DFT results

Formula	Symmetry	Functional	Remark	Energy relative to the composition-weighted average of InGa₃Te₃Se and AlGa₃Te₃Se in their P3m1 forms [meV atom⁻¹]
AlInGa₆Te₆Se₂	Cm	PBEsol+D3	doubtful: it includes the strain energy of another functional's geometry	-3.954